{"compound": "ordered Mg0.25Hg0.25Cd0.5S", "space_group": "I-42m", "system": "Li incorporated on the Hg sublattice (LiHg)", "method": "DFT-HSE06", "remark": "further charges may be stable", "(-/+) level relative to the valence band maximum [eV]": 0.27, "(-/+) level's depth below the conduction band minimum [eV]": 1.94}
{"compound": "tetragonal DyNbO4", "system": "interstitial Nb (Nb(i))", "method": "DFT-HSE06", "remark": "further charges may be stable; 4f levels left out", "(0/+) level relative to the valence band maximum [eV]": 4.29, "(0/+) level's depth below the conduction band minimum [eV]": 1.17, "(-/0) level relative to the valence band maximum [eV]": 4.52, "(-/0) level's depth below the conduction band minimum [eV]": 0.94}